DFT results

With HISS, we obtain for As3 B5 Sb2(100) surface in C2, No. 5 (7.8 Å film) an electron affinity χ of 4.96 eV.

With r²SCAN, we obtain for Ni5 Ru3 Si12 in C222, No. 21 a mean nearest-neighbour (NN) distance of nickel for a coordination number of 6 of 2.387 Å.

Calculations on Ir2 Mn3 Se8 in C2/m, No. 12 with HSE06 (remark: not the ground state) yield a density of states N(E) averaged over approximately E_F ± 0.4 eV of 0.169 states/eV per atom, a spin polarization near the Fermi level of 83.57 % and a maximum spin magnetic moment on a single atom of 4.638 μB.

With LDA, we obtain for a Ni-for-Al substitution (Ni_Al) in sodalite-type Ca4Al6O13 (1 in 12) (remark: doubtful: it includes the strain energy of another functional's geometry) a substitutional energy of 7.43 eV.

Calculations on a neutral Hf antisite on the Pt site (Hf_Pt) in Hf1 Ni1 Pt1 Zn1 in I-4m2, No. 119 (32-atom cell) with HSE06 yield a density of states N(E) averaged over approximately E_F ± 0.4 eV of 0.383 states/eV per atom.

Calculations on Al1 Au4 Pd1(010) surface in Amm2, No. 38 (4.0 Å film) with HSE06 (remark: doubtful: it includes the strain energy of another functional's geometry) yield a surface energy γ of 1.09 J/m².

Calculations on Cu2 Mo1 Ti3 in P4/mmm, No. 123 with LDA yield a density of states N(E) averaged over approximately E_F ± 0.2 eV of 1.196 states/eV per atom.

With r²SCAN+rVV10, we obtain for Re substituting for Sn in SnSb2Te4 in R-3m (1 in 4) a cell parameter a of 4.337 Å, a unit-cell parameter c of 41.19 Å, an average distance from the dopant site to its 6 nearest neighbors of 2.729 Å and a change in cell volume per atom of -1.963 %.

With r²SCAN+rVV10, we obtain for a Re-for-W substitution (Re_W) in O4 Sr1 W1 in C2/c, No. 15 (1 in 4) a substitutional energy of 3.19 eV.

Calculations on Ge4N4SO in Cm with HSE06 yield a Ge2N2O–Ge2N2S mixing energy (Cmc21 endmembers as reference) of 6.211 meV atom⁻¹.

With HSE06, we obtain for Ca4Al2N in I41/amd a density of states N(E) averaged over approximately E_F ± 0.4 eV of 0.265 states/eV per atom.

Calculations on As1 Cl3 Zn3 in Pm, No. 6 with r²SCAN yield a cell parameter a of 6.548 Å, a b lattice parameter of 4.035 Å and a unit-cell parameter c of 6.730 Å.